First-principles data

Crystal, Symmetry, Method, Softest optical mode frequency at q = 0 (negative if unstable) [cm^-1]
In5Ga3Te2Se6, Cm, rVV10, 31.59
Sc3GaO, P63/mmc, PBEsol, 79.74
Sc4RhGa3, P4/mmm, PET-OMAD-S (machine-learned potential), 80.14
LaAu2ZnGa, I-4m2, PBEsol, 40.05
Rh2PdZn3, P4/mmm, PET-MAD-S 1.6 (machine-learned potential), 98.44
W2Mo2Co, Cm, PET-OMat-S (machine-learned potential), 120.8
LaScZn2, P4/mmm, PBEsol, 91.23
RbSr2BiO5, Immm, MACE-MPA-0 (machine-learned potential), 53.32